siloxane-bridged α-quartz SiO2(0001) with 2.8 HBr/nm² adsorbed on the bare surface, reaction HBr(g) → HBr(surface, split or whole), 1.44 nm² surface cell; HSE06//r²SCAN+rVV10 (remark: not checked against measurements; a rebuilt layer, which a real surface needn't reach); average reaction energy from zero to this coverage -0.53 eV; coverage-averaged reaction energy, 1.4 nm⁻² → this coverage -0.43 eV
clean Ir(100) surface after uptake of 6.8 N atoms/nm², reaction 1/2 N2(g) → N(surface), 1.18 nm² surface cell; r²SCAN+rVV10 (remark: this method missed its lab check); average reaction energy from zero to this coverage -0.27 eV; coverage-averaged reaction energy, 3.4 nm⁻² → this coverage -0.16 eV
Si0.5Ge0.5(100)-(2×1), with one H on each dimer atom, after adsorbing 3.3 HCl per nm², reaction HCl(g) → HCl(surface, split or whole), 1.23 nm² cell; r²SCAN+rVV10 (remark: this method missed its lab check on metals; a rebuilt layer, which a real surface needn't reach; one random arrangement of the alloy); average reaction energy from zero to this coverage -0.92 eV; coverage-averaged reaction energy, 2.4 nm⁻² → this coverage -0.73 eV
β-Si3N4(10-10) with 4.5 NH2 and 4.5 NH per nm², after replacing 3.0 NH2 per nm² by Cl, reaction NH2(surface) + HCl(g) → Cl(surface) + NH3(g), 1.32 nm² cell; r²SCAN+rVV10 (remark: not checked against measurements); average reaction energy from zero to this coverage -0.23 eV; coverage-averaged reaction energy, 1.5 nm⁻² → this coverage -0.16 eV
initially bare Si(100), with buckled dimers (p(2×2)), after adsorbing 10.2 N per nm², reaction N(g) → N(surface), 1.18 nm² cell; rev-vdW-DF2//r²SCAN+rVV10 (remark: r2SCAN+rVV10 missed its lab check on metals; a rebuilt layer, which a real surface needn't reach); average reaction energy from zero to this coverage -6.54 eV
HBr/Cu2O(111) (2.4 molecules nm⁻² adsorbed on the clean surface), reaction HBr(g) → HBr(surface, split or whole), 1.24 nm² surface cell; r²SCAN+rVV10 (remark: not checked against measurements; a rebuilt layer, which a real surface needn't reach); average reaction energy from zero to this coverage -2.32 eV; coverage-averaged reaction energy, 0.8 nm⁻² → this coverage -2.22 eV
initially bare Ge(100), with buckled dimers (p(2×2)), after adsorbing 6.3 S per nm², reaction 1/2 S2(g) → S(surface), 1.28 nm² cell; RPBE//r²SCAN+rVV10 (remark: r2SCAN+rVV10 missed its lab check on metals; a rebuilt layer, which a real surface needn't reach); average reaction energy from zero to this coverage -1.36 eV; coverage-averaged reaction energy, 3.1 nm⁻² → this coverage -1.41 eV
rearranged bare monoclinic ZrO2(001) after replacement of 0.9 O/nm² with 2 Br each, reaction O(surface) + Br2(g) → 2 Br(surface) + 1/2 O2(g), 1.07 nm² surface cell; r²SCAN+rVV10 (remark: not checked against measurements); average reaction energy from zero to this coverage -1.69 eV
4H-SiC(000-1) with one H per top C atom, after an uptake of 6.1 H nm⁻², reaction H(g) → H(surface), 0.98 nm² surface cell; RPBE//r²SCAN+rVV10 (remark: r2SCAN+rVV10 missed its lab check on metals; a rebuilt layer, which a real surface needn't reach; on the hexagonally stacked one of this polytype's two terraces); average reaction energy from zero to this coverage -2.11 eV
otherwise bare amorphous Al2O3 slab carrying 7.2 adsorbed HCl per nm², reaction HCl(g) → HCl(surface, split or whole), 1.11 nm² surface cell; RPBE//r²SCAN+rVV10 (remark: not checked against measurements; a rebuilt layer, which a real surface needn't reach; one patch of a glass that a learned potential made); average reaction energy from zero to this coverage -0.94 eV; coverage-averaged reaction energy, 5.4 nm⁻² → this coverage -0.99 eV
SrO-terminated, hydroxylated and reconstructed tetragonal SrTiO3(001) surface with two-Sr-bridging OH and lattice OH, after exchanging 0.8 OH per nm² for Br, reaction OH(surface) + 1/2 Br2(g) → Br(surface) + 1/2 O2(g) + 1/2 H2(g), 1.21 nm² surface cell; RPBE//r²SCAN+rVV10 (remark: not checked against measurements); average reaction energy from zero to this coverage 0.72 eV
NH2/H-terminated GaN(10-10) (NH2 on every top Ga, H on every top N) with 6.1 NH2 nm⁻² exchanged for Cl, reaction NH2(surface) + HCl(g) → Cl(surface) + NH3(g), 0.99 nm² surface cell; rev-vdW-DF2//r²SCAN+rVV10 (remark: not checked against measurements); average reaction energy from zero to this coverage -0.85 eV; coverage-averaged reaction energy, 4.1 nm⁻² → this coverage -0.54 eV
clean Rh(111) surface after uptake of 8.0 F atoms/nm², reaction HF(g) → F(surface) + 1/2 H2(g), 0.75 nm² surface cell; rev-vdW-DF2//r²SCAN+rVV10 (remark: r2SCAN+rVV10 missed its lab check; r2SCAN+rVV10's magnetism here may be an artefact); average reaction energy from zero to this coverage 0.24 eV
diamond(111), with one H on each top C atom, after replacing 1.1 H per nm² by Cl, reaction H(surface) + HCl(g) → Cl(surface) + H2(g), 0.88 nm² cell; HSE06//r²SCAN+rVV10 (remark: r2SCAN+rVV10 missed its lab check on metals); average reaction energy from zero to this coverage 0.90 eV
AlN(0001), with three F for every four top Al atoms, after replacing 1.0 N per nm² by 3 F each, reaction N(surface) + 3 HF(g) → 3 F(surface) + NH3(g), 1.00 nm² cell; r²SCAN+rVV10 (remark: not checked against measurements; a rebuilt layer, which a real surface needn't reach; the polar slab has an unscreened field); average reaction energy from zero to this coverage -4.58 eV
F adsorbed on clean cubic TaN(100), coverage 2.6 nm⁻², reaction 1/2 F2(g) → F(surface), 0.77 nm² surface cell; RPBE//r²SCAN+rVV10 (remark: not checked against measurements; the starting surface has a lower form); average reaction energy from zero to this coverage -4.32 eV; coverage-averaged reaction energy, 1.3 nm⁻² → this coverage -4.29 eV